With HSE06 ΔSCF on r²SCAN+rVV10 geometries, we obtain for a surface Si atom (bonded to 3 Si, and to B of the adsorbate; 0.3 Å below the adsorbate-free surface's top heavy atom) beside reacted BCl3 (split into BCl2 (on Si) and Cl (on Si)) on bare Si(100) in the p(2×2) buckled-dimer reconstruction (coverage 0.85 per nm²) (remark: its lab check passed, but had no case like this; other products may be lower) a Si 2p3/2 core ionization energy (relative to the vacuum level of the surface with no adsorbate, calibrated using one experimental peak) of 104.45 eV and a Si 2p3/2 chemical shift referenced to the substrate's own Si 2p3/2 line of 0.15 eV.
Calculations on a Si atom (in C3H7Cl2Si; bonded to C and 2 Cl, and to O of the surface) of reacted Si(nPr)Cl3 (split into C3H7Cl2Si (on O) and Cl (on Hf)) on amorphous HfO2 bearing 6.7 OH groups per square nanometer (coverage 0.84 per nm²) with HSE06 ΔSCF on r²SCAN+rVV10 geometries (remark: its lab check passed, but had no case like this; one small patch, and a learned potential made the glass; other products may be lower) yield a Si 2p3/2 core ionization energy (relative to the vacuum level of the surface with no adsorbate, calibrated using one experimental peak) of 107.13 eV.